First-principles data

compound; space group; theory; energy above hull (E_hull) [meV/atom]; atomization energy per atom [eV atom⁻¹]; mass per unit volume [g/cm^3]
C₈H₁₀F₃N₃O₄; P1, #1; r²SCAN+rVV10; 197; 4.72; 1.76